Calculated properties

formula & space group & functional & first-order pressure coefficient of the electronic gap [meV/GPa] & theoretical derivative of the band gap with respect to ln V [eV] & theoretical dE_g^dir/d ln V [eV] & inverse volume compressibility [GPa] \\
\hline
C10H15N5O2 & P-1 & r²SCAN+rVV10 & -137 & 1.58 & 1.57 & 11.6 \\